{"compound": "pristine tungsten (110) substrate", "system": "Ti atom (in Cl3Ti; bonded to 3 Cl, and to 4 W of the surface) of the adsorbed product of the step TiCl4 → TiCl3* + Cl*, adsorbate coverage of 0.88 per nm²", "method": "RPBE ΔSCF on r2SCAN+rVV10 geometries", "remark": "not checked against measurements; the product may have lower forms; less sure for a transition metal in a compound", "shift in Ti 2p3/2 core ionisation energy (binding energy plus adsorbate-free surface work function) relative to titanium attached to 4 Cl in TiCl4 gas [eV]": -5.25}